Calculated properties

AM05 predicts that a neutral W vacancy in Ta2WN3 (P-6m2) (24-atom cell) has a density of states within about 0.4 eV of the Fermi level of 0.278 states/eV per atom. PET-OMat-S (machine-learned potential) predicts that a monoclinic Ti2V2C3(001) slab (#12) (9.9 Å thick) has a surface energy of 2.14 J/m². PBEsol gives the point defect Zr_Nb in monoclinic niobium oxytriiodide (#5) (on 1 of 6 sublattice sites) (remark: doubtful: it includes the strain energy of another functional's geometry) a substitution energy of -1.48 eV. r2SCAN predicts that the (100) surface of ZnGeO3 (Pnma) (5.1 Å film) has a surface energy of 1.12 J/m². r2SCAN+rVV10 gives tetragonal Hf5Fe4Pd (#123) (remark: doubtful: it includes the strain energy of another functional's geometry) a formation energy of -0.23 eV per atom. r2SCAN+rVV10 gives the point defect Li_Ti in corundum-type titanium(III) oxide (on 1 of 16 sublattice sites) a density of states within about 0.4 eV of the Fermi level of 0.392 states/eV per atom. HSE06 gives rock-salt zirconium carbide a density of states within about 0.4 eV of the Fermi level of 0.115 states/eV per atom. PBEsol+D3(BJ) predicts that an orthorhombic InGa2As2Sb(100) slab (#44) (4.2 Å thick) has an ionization energy of 5.05 eV. SevenNet-l3i5 (machine-learned potential) predicts that monoclinic Ca4Ag4Bi3Sb (#6) has a highest zone-centre vibration of the computed cell of 150.4 cm⁻¹ and an energy of mixing from CaAgSb and CaAgBi in the Pnma structure of 0.893 meV/atom. HSE06 predicts that a tetragonal Cd5STe4(100) slab (#119) (6.8 Å thick) has a calculated band gap of 1.94 eV. DD-r2SCANH predicts that P substituting for S (site 2 of 2) in SrCa5S6 (C2/m) (1 in 24) has a calculated gap between filled and empty levels of 2.137 eV, a net spin moment of the cell of 1 μB and a largest spin moment on one atom of 0.625 μB. r2SCAN gives the point defect Ge_C (next to 6 Ti) in trigonal HfTiGaC (#164) (on 1 of 8 sublattice sites) a substitution energy of 2.99 eV.